First-principles data

formula, case, method, remark, result
gas-phase protolysis Ru(C2H5)Cp(CO)2 + H2O2 → Ru(OOH)Cp(CO)2 + C2H6, -, PW6B95-D3(BJ)//ωB97X-D3(BJ), the same calculation in ωB97M-V missed its lab check on activation energies, relative enthalpy ΔH of the singlet TS in step 1 of 2 at 298 K (separated reactants as zero) 158.5 kJ/mol
gas-phase ligand exchange Ta(N(CH3)2)5 + BH3 → TaH(N(CH3)2)4 + BH2N(CH3)2, -, PW6B95-D3(BJ)//ωB97X-D3(BJ), not checked against measurements, relative enthalpy ΔH of the singlet TS in step 2 of 2 at 298 K (separated reactants as zero) -111.5 kJ/mol
gas-phase reaction PtF6 + HBr → PtBrF5 + HF, -, PW6B95-D3(BJ)//ωB97X-D3(BJ), the same calculation in ωB97M-V missed its lab check on activation energies; strong spin-orbit coupling is left out, "enthalpy of the activated complex at 298 K relative to the separated-reactant asymptote (triplet route, elementary step 2 of 2) -67.9 kJ/mol"
gas-phase ligand exchange Cu(hfac)(cod) + BH3 → CuH(cod) + BH2OC(CF3)(CHC(CF3)(O)), "cod: 1,5-cyclooctadiene, hfac: hexafluoroacetylacetonate", r2SCAN-D4//ωB97X-D3(BJ), not checked against measurements, relative enthalpy ΔH of the singlet TS in step 2 of 2 at 298 K (separated reactants as zero) 84.1 kJ/mol
vapor-phase ligand metathesis of TaBr5 with BCl3 giving TaBr4Cl and BBrCl2, -, PW6B95-D3(BJ)//ωB97X-D3(BJ), not checked against measurements, relative enthalpy ΔH of the singlet TS in step 1 of 2 at 298 K (separated reactants as zero) -0.7 kJ/mol
gas-phase ligand exchange Ni(Me-amd)2 + BH3 → NiH(Me-amd) + BH2N(C(CH3)(NCH3))(CH3), "Me-amd: N,N'-dimethylacetamidinate", PW6B95-D3(BJ)//ωB97X-D3(BJ), not checked against measurements; spin-contaminated, relative enthalpy ΔH of the singlet TS in step 2 of 2 at 298 K (separated reactants as zero) -91.4 kJ/mol
vapor-phase BCl3 addition to OsO4 producing OsO3(BCl2O)Cl, -, CCSD(T)//ωB97X-D3(BJ), "not checked against measurements; DFT didn't confirm the whole path; its basis overbinds saddles with such heavy atoms, so the barrier is probably too low", relative enthalpy ΔH of the singlet TS in step 1 of 2 at 298 K (separated reactants as zero) 23.8 kJ/mol
the gas-phase ligand exchange Rh(EtCp)(cod) + Al(CH3)3 → Rh(CH3)(cod) + Al(EtCp)(CH3)2, "cod: 1,5-cyclooctadiene", PW6B95-D3(BJ)//ωB97X-D3(BJ), not checked against measurements, relative enthalpy ΔH of the singlet TS in step 1 of 2 at 298 K (separated reactants as zero) 60.8 kJ/mol